Simulation summary

HSE06+D3(BJ) gives a near-interface S vacancy complexed with 2 H atoms at a-Al2O3/monolayer MoS2 (1.5 Å into the monolayer MoS2 from interface 1) (remark: one site in one model; this method missed its lab check) an isotropic Mo-95 hyperfine coupling of the atom with the most spin (charge state +1) of 48.7 MHz.